Simulation summary

BaIrGe [P213], (001) surface, 10.1 Å film
functional: PBEsol
work function φ: 2.81 eV

CuPt2Mo(110) surface [P4/mmm], 7.8 Å film
functional: LDA
work function φ: 5.27 eV

Pd5Se4(001) surface [P2_1/c], 10.8 Å film
functional: r2SCAN
work function φ: 5.33 eV

CoSe [R-3m], two-dimensional structure, 1 layer
functional: HSE06
work function φ: 4.56 eV

Cr2Pt6B, (111) film, about 14 Å thick (on the ordered crystal's own axes)
functional: r2SCAN
work function φ: 5.52 eV

AlZn2PdY4(10-10) surface [R-3m], 4.3 Å film
functional: PBEsol
work function φ: 3.21 eV

Pd2B(110) surface [Pnnm], 6.9 Å film
functional: MGGAC
work function φ: 4.37 eV

Ru2NbTi(110) surface [P4/mmm], 4.3 Å film
functional: PBEsol
work function φ: 4.41 eV